Calculated properties

| formula | symmetry | system | functional | remark | result |
|---|---|---|---|---|---|
| Pd₂Au₃In₃(110) | P4/mmm | - | RPBE | relaxed again to a volume 8% larger than its try's | adsorption energy of CO by RPBE -0.40 eV; adsorption energy of COOH by RPBE 0.13 eV; adsorption energy of CO less that of COOH by RPBE -0.53 eV |
| ZrRhGe | Pnma | - | RPBE | −1.49 eV on another face | adsorption energy of CO by RPBE -1.728 eV |
| Cu5Ag3 | P4/mmm | (001) surface | RPBE | relaxed again to a volume 8% larger than its try's | adsorption energy of CO by RPBE -0.04 eV; adsorption energy of COOH by RPBE 0.38 eV; adsorption energy of CO less that of COOH by RPBE -0.42 eV |
| CuSiAsTe | R3m | - | RPBE | - | adsorption energy of CO by RPBE -0.55 eV |
| Cu₃AsTe₄ | I4̄2m | - | RPBE | relaxed again to a volume 9% larger than its try's | adsorption energy of CO by RPBE -0.59 eV |
| LaNi₂GeSb | P4/nmm | - | RPBE | −1.13 eV on another face | adsorption energy of CO by RPBE -1.69 eV |
| InBi(001) | P4/nmm | - | RPBE | - | adsorption energy of CO by RPBE -0.01 eV; adsorption energy of COOH by RPBE 0.66 eV; adsorption energy of CO less that of COOH by RPBE -0.67 eV |
| YIrGa₃(110) | Pm3̄m | - | RPBE | - | adsorption energy of CO by RPBE -1.502 eV |